Simulation summary

## NbMoN2 (P-6, hexagonal), -1.5% uniaxial strain along [11-20]
PET-OMat-S (machine-learned potential) results
volume: 11.2 Å³ per atom